{"compound": "Ga3Al3NP5", "space_group": "Cm", "system": "+1% uniaxial strain along [010]", "method": "GFN1-xTB (tight binding)", "energy relative to the unstrained cell [meV/atom]": 0.640, "uniaxial stress, positive in tension [GPa]": 0.994}
{"compound": "ordered Hg0.5Zn0.5S", "space_group": "#160", "system": "under an applied pressure of 4 GPa", "method": "PET-MAD-S 1.6+D3(BJ) (machine-learned potential)", "volume [Å³/atom]": 21}
{"compound": "NaCrOF3", "space_group": "P21", "method": "PBE+U", "formation energy [eV/atom]": -2.6}
{"compound": "Y2Sc3In2N7", "space_group": "#160", "system": "+0.5% equibiaxial strain in (0001)", "method": "PBEsol", "electron effective mass [m_e]": 0.44}
{"compound": "YAlO3", "space_group": "#167", "expt.": "YAlO3 (perovskite, Pnma): formation enthalpy = -1813.4 kJ/mol (298 K)", "method": "SevenNet-0 (machine-learned potential)", "formation energy [eV/atom]": -3.3}
{"compound": "ordered Mg0.5Zn0.5O", "space_group": "#156", "system": "ordered, space group P3m1, 33% unlike pairs", "method": "SevenNet-l3i5+D3(BJ) (machine-learned potential)", "volume [Å³/atom]": 12}
{"compound": "TiO2", "space_group": "P3221", "method": "r2SCAN", "energy relative to the P3121 structure [meV/atom]": 0.00}
{"compound": "ordered Ga0.5Al0.5P", "space_group": "#156", "method": "PBEsol", "density [g/cm³]": 3.247, "mean distance to the nearest neighbour [Å]": 2.359, "lattice constant a [Å]": 3.847, "lattice constant c [Å]": 18.99, "mean distance from the P site to its 4 nearest neighbours [Å]": 2.362}
{"compound": "ZnGeAs2", "space_group": "#160", "method": "PET-OMAD-S (machine-learned potential)", "energy relative to the I-42d structure [meV/atom]": 53.01}
{"compound": "Sn2CdZnO4", "space_group": "#123", "method": "LDA", "volume [Å³/atom]": 13}
{"compound": "CoCuAl2", "space_group": "#160", "method": "PBE", "resistivity times mean free path, ρλ (in the basal plane) [10⁻¹⁶ Ω m²]": 9.510, "resistivity times mean free path, ρλ (along c) [10⁻¹⁶ Ω m²]": 9.226}
{"compound": "YNdO3", "space_group": "#156", "method": "PBE", "calculated band gap [eV]": 0.5}